DFT results

crystal	symmetry	system	method	computed bandgap [eV]
lanthanum lutetium scandium oxide (La₄LuSc₃O₁₂)	#2	uniaxial ε_[001] = +2%, ε_⊥ = 0	GGA-PBEsol	3.80